Computed values

Formula & Space group & System & Method & Remark & Result \\
\hline
δ-WN & - & - & LAK & - & density of electronic states g(E) within roughly 0.4 eV on either side of the Fermi level 0.519 states/eV per atom \\
Sc$_2$ZrPd$_3$ & P4/mmm & $\mathrm{V_{Zr}}$[0] defect, 24-atom simulation cell & N12 & - & density of electronic states g(E) within roughly 0.4 eV on either side of the Fermi level 0.828 states/eV per atom \\
In$_4$GaAlSb$_6$ & C2 & $\mathrm{Sn_{In}}$ defect (site 1 of 4), 25% Sn substitution & GGA-PBEsol & - & density of electronic states g(E) within roughly 0.4 eV on either side of the Fermi level 0.418 states/eV per atom \\
Ti$_4$Sn$_2$CP & P$\bar{3}$m1 & $\mathrm{Si_{C}}$ defect, substituted fraction x = 1/4 & r²SCAN & - & density of electronic states g(E) within roughly 0.4 eV on either side of the Fermi level 0.619 states/eV per atom \\
Rh$_2$InP & Pmmn & - & r2SCAN+SOC & - & density of electronic states g(E) within roughly 0.4 eV on either side of the Fermi level 0.315 states/eV per atom \\
AlB$_3$N$_3$As & Pm & - & MS-B86bl & - & density of electronic states g(E) within roughly 0.4 eV on either side of the Fermi level 0.144 states/eV per atom \\
V$_6$FeIr & Pm$\bar{3}$ & - & HSE & - & density of electronic states g(E) within roughly 0.4 eV on either side of the Fermi level 0.464 states/eV per atom \\
Sr$_2$LaCoMnO$_7$ & I4mm & $\mathrm{V_{O}}$[0] defect (next to 1 Co), 48-atom simulation cell & GGA-PBEsol & - & density of electronic states g(E) within roughly 0.4 eV on either side of the Fermi level 0.312 states/eV per atom; spin polarization P close to the Fermi level -33.47 %; highest spin magnetic moment among all atomic sites 2.642 Bohr magnetons \\
TaWGe$_2$Si$_2$ & P4/mmm & $\mathrm{Ge_{W}}$[0] defect, 24-atom simulation cell & v2-sregTM & - & density of electronic states g(E) within roughly 0.4 eV on either side of the Fermi level 0.312 states/eV per atom \\
La$_6$PtSe$_5$ & C2/m & $\mathrm{V_{Se}}$[0] defect (site 3 of 3), 36-atom simulation cell & HSE & - & density of electronic states g(E) within roughly 0.4 eV on either side of the Fermi level 0.520 states/eV per atom \\
Y$_2$HfRh$_2$ & P4/mbm & $\mathrm{V_{Hf}}$[0] defect, 30-atom simulation cell & r²SCAN & - & density of electronic states g(E) within roughly 0.4 eV on either side of the Fermi level 0.672 states/eV per atom \\
Zr$_4$IrPt$_7$Ag$_4$ & Immm & pair arrangement: intermediate & HSEsol & - & density of electronic states g(E) within roughly 0.4 eV on either side of the Fermi level 0.308 states/eV per atom \\
Ca$_3$Mg$_8$La & R3m & $\mathrm{Ca_{i}}$[0] defect, 48-atom simulation cell & v2-sregTM & - & density of electronic states g(E) within roughly 0.4 eV on either side of the Fermi level 0.724 states/eV per atom \\
NbAu$_2$ & P6/mmm & $\mathrm{W_{Nb}}$ defect, substituted fraction x = 1/9 & vdW-DF2 & - & density of electronic states g(E) within roughly 0.4 eV on either side of the Fermi level 0.476 states/eV per atom \\
CrRu$_2$ & Pnma & - & GGA-PBEsol & - & density of electronic states g(E) within roughly 0.4 eV on either side of the Fermi level 0.861 states/eV per atom \\
ordered Ta$_{0.375}$Nb$_{0.625}$N & P$\bar{6}$m2 & - & LAK & - & density of electronic states g(E) within roughly 0.4 eV on either side of the Fermi level 0.169 states/eV per atom \\
Y$_3$Rh$_2$AgIn$_3$ & P31m & - & HSE & - & density of electronic states g(E) within roughly 0.4 eV on either side of the Fermi level 0.497 states/eV per atom \\
ZrNbMn$_4$ & P$\bar{3}$m1 & - & GGA-PBEsol & - & density of electronic states g(E) within roughly 0.4 eV on either side of the Fermi level 1.413 states/eV per atom; spin polarization P close to the Fermi level 2.08 %; Hill shear modulus 57.92 GPa; Hill-averaged Young's modulus 159.9 GPa; elastic modulus C$_{11}$ 300.5 GPa; elastic modulus C$_{12}$ 201.9 GPa \\
Hf$_2$TaS$_3$Se$_3$ & P3m1 & $\mathrm{V_{Se}}$[0] defect (site 3 of 3), 36-atom simulation cell & r2SCAN+D3(BJ) & - & density of electronic states g(E) within roughly 0.4 eV on either side of the Fermi level 0.363 states/eV per atom \\
ZrIrIn$_5$ & P4/mmm & $\mathrm{Hf_{Zr}}$ defect, substituted fraction x = 1/4 & r2SCAN+SOC & - & density of electronic states g(E) within roughly 0.4 eV on either side of the Fermi level 0.405 states/eV per atom \\
HfVMn$_4$ & F$\bar{4}$3m & $\mathrm{Y_{Hf}}$ defect, substituted fraction x = 1/4 & TM & doubtful & density of electronic states g(E) within roughly 0.4 eV on either side of the Fermi level 1.250 states/eV per atom; spin polarization P close to the Fermi level 16.07 %; cell spin magnetic moment 11.71 Bohr magnetons; highest spin magnetic moment among all atomic sites 1.038 Bohr magnetons \\
BaAuGe & P2$_1$3 & - & GGA-PBEsol & - & density of electronic states g(E) within roughly 0.4 eV on either side of the Fermi level 0.480 states/eV per atom \\
Hf$_2$AlN MAX phase & - & - & rev-vdW-DF2 & - & density of electronic states g(E) within roughly 0.4 eV on either side of the Fermi level 0.328 states/eV per atom \\
Sr$_3$CaSc$_2$Ag$_8$Ge$_6$ & Fmm2 & - & HISS & - & density of electronic states g(E) within roughly 0.4 eV on either side of the Fermi level 0.342 states/eV per atom \\